First-principles data

Crystal  Space group  Case  Method  Remark  Result
the gas-phase dissociative ionization e⁻ + AgMe → Ag + CH3⁺ + 2 e⁻  -  -  B2GP-PLYP-D3(BJ)//ωB97X-D3(BJ)  not checked against measurements  thermodynamic energy threshold E_thr at 0 K 11.56 eV
LaZn4  No. 63  relaxed using the r2SCAN functional, c the shortest axis and b the longest  HSE06  -  areal ballistic conductance for transport normal to the (111) plane 0.450 ×10¹⁵ S/m²
β-Si3N4(0001) surface with 6.0 NH2 and 6.0 NH groups per nm²  -  etch step (*N)2SiF2 + HF(g) + NH3(g) → (*N)SiF3 + *NH + NH3(g) (HF breaking the Si-N back bond, with NH3 as the proton's relay; once the site has reacted with 1 HF; the site also has a dative bond to *NH2), A = 1.50 nm² per surface cell  transition-state theory on rev-vdW-DF2//r²SCAN+rVV10  r2SCAN+rVV10 missed its lab check on barriers  log10 of the rate constant (s⁻¹) from the adsorbed state at 25 °C -14.2; log10 of the rate constant (s⁻¹) from the adsorbed state at 250 °C -2.9; log10 of the rate constant (s⁻¹) from the adsorbed state at 600 °C 3.2
amorphous multicomponent oxide with In, Ga and Zn cations in a mole ratio of 4:2:3  -  In atom (with a share of the trapped electrons; neighbours O at 2.16, 2.18, 2.24, 2.25 and 2.28 Å; nearest metal In at 2.80 Å; 4.8 Å from the defect) at interstitial H (charge -1; as a hydroxyl; nearest metals In at 2.6 Å, In at 2.7 Å, In at 2.8 Å, In at 2.8 Å and Zn at 3.1 Å)  r²SCAN  a learned potential made the glass; it may ionize in a larger cell; metals trap two of the electrons, and in HSE06 such forms are almost never as stable as charge +1; includes a lasting rearrangement of the glass  n_s(defect) − n_s(no defect) within the same atom's sphere 0.08
sinoite (Si2N2O)  -  V_{Si} defect, charge -3, spin 1/2, about C1 symmetry, nucleus: Si with 1 O at 1.63 Å and 3 N at 1.65 to 1.74 Å, 1.65 Å from the atom with the most spin  HSE06  the isotropic part lacks core polarization  Si-29 contact hyperfine constant 30.6 MHz; anisotropic ²⁹Si hyperfine constant b (A∥ = a + 2b) -1.70 MHz
diamond cubic Si  Fd-3m  interstitial As  HSE06  a lower state may be missing; this method missed its lab check  maximum stable charge state 1 e; lowest stable charge state -1 e
aqueous [MoO3(H3SiO4)]⁻  -  tetrahedral, singlet, ligand bound by 1 O, protonated at O ×3; ligand, in any protonation state: silicate  ωB97M-V/SMD//B3LYP-D4 with 12 explicit outer waters  -  total IAO charge of the explicit outer hydration shell -0.13 e
isolated neutral S–Hf atom pair  -  lowest state identified, negative values mean the hafnium end is negative  scalar-relativistic r²SCAN  -  dipole moment at a separation of 0.25 Å 4.89 D; dipole moment at a separation of 0.3 Å 3.44 D; dipole moment at a separation of 0.35 Å 0.78 D; dipole moment at a separation of 0.4 Å -1.43 D; dipole moment at a separation of 0.45 Å -1.02 D; dipole moment at a separation of 0.5 Å 2.17 D